Calculated properties

Task: estimate the r2SCAN+rVV10 result for tetragonal CdCs3H5 [I4/mcm, no. 140].
Answer: cell volume per atom 23.7 Å3/atom

Task: estimate the optB86b-vdW result for BiTaBr6 [P-6m2].
Answer: cell volume per atom 44.8 Å3/atom

Q: What does r2SCAN+rVV10 give for cubic SnZr3B [Pm-3m, no. 221]?
A: The cell volume per atom is 19.8 Å3/atom.

Task: estimate the DFT-r2SCAN result for ErCuH [R-3m].
Answer: cell volume per atom 14.7 Å3/atom